First-principles data

| Crystal | Symmetry | Theory | CBM effective mass [m_e] |
|---|---|---|---|
| CsRb2Ag3AsP | R3m, No. 160 | rSCAN | 0.33 |